{"formula": "C8H8BrNSe2", "sg": "P21", "xc": "DFT (LDA)", "average electron effective mass [m0]": 2.12}
{"formula": "brookite (TiO2)", "case": "-1.5% equibiaxial strain in (001)", "xc": "DFT (r2SCAN)", "average electron effective mass [m0]": 1.22, "experimental value": "unstrained TiO2 (anatase, I41/amd): electron mass 1 m_e (smallest effective mass, slightly oxygen-deficient)"}
{"formula": "InGa3Al4N8", "sg": "No. 156", "xc": "hybrid DFT (HSE06)", "average electron effective mass [m0]": 0.35}
{"formula": "HMnOI", "sg": "Pmc21", "case": "-1% biaxial strain in the (010) plane", "xc": "DFT (PBEsol)", "average electron effective mass [m0]": 0.36}
{"formula": "CdHfSi2O7", "sg": "No. 5", "xc": "LAK", "average electron effective mass [m0]": 0.50}
{"formula": "Cu2InAlO4", "sg": "P2/m", "xc": "r2SCAN+D4", "average electron effective mass [m0]": 0.57}
{"formula": "CdZn4S2Se3", "sg": "No. 160", "xc": "mBJ", "average electron effective mass [m0]": 0.22}
{"formula": "NaGeBiTe3", "sg": "No. 156", "xc": "DFT (r2SCAN)", "average electron effective mass [m0]": 0.21}
{"formula": "BaPbSn2O6", "sg": "No. 25", "case": "-1.5% equibiaxial strain in (010)", "xc": "DFT (PBEsol)", "average electron effective mass [m0]": 0.24}
{"formula": "Cs2SnCl2At2", "sg": "No. 139", "case": "at 1 GPa", "xc": "hybrid DFT (HSE06)", "average electron effective mass [m0]": 0.27}
{"formula": "Pb6Se5Te", "sg": "No. 164", "xc": "DFT (PBEsol)", "remark": "doubtful: the gap is so narrow that the bands may be inverted", "average electron effective mass [m0]": 0.11}
{"formula": "Mg4Sn3S7", "sg": "No. 44", "xc": "hybrid DFT (HSE06)", "average electron effective mass [m0]": 0.50}